Computed values

neutral Cr atom interacting with a neutral Ge atom in vacuum, lowest-lying state found, unrestricted orbitals | scalar-relativistic r2SCAN | net number of unpaired electrons at 0.25 Å 0.00 | net number of unpaired electrons at 0.3 Å 0.00 | net number of unpaired electrons at 0.35 Å 0.00 | net number of unpaired electrons at 0.4 Å 0.00 | net number of unpaired electrons at 0.45 Å 0.00 | net number of unpaired electrons at 0.5 Å 0.00